{"compound": "clean (111) surface of rhodium", "system": "surface Rh atom (bonded to 9 Rh, and to Si of the adsorbate; level with the adsorbate-free surface's top heavy atom; one of 2 alike) beside reacted SiMe3Cl (split into C2H6Si (on Rh), CH3 (on Rh) and Cl (on Rh)), coverage 1.01 per nm²", "method": "r2SCAN ΔSCF on r2SCAN+rVV10 geometries", "remark": "its lab check passed, but had no case like this; other products may be lower", "core-level Rh 3d5/2 binding energy (from the Fermi level, calibrated to one measured line) [eV]": 306.77, "core-level Rh 3d5/2 binding-energy shift (relative to the substrate's own line) [eV]": -0.45, "initial-state part of the Rh 3d5/2 shift (relative to the substrate's own line) [eV]": -0.49, "final-state (screening) part of the Rh 3d5/2 shift (relative to the substrate's own line) [eV]": 0.04}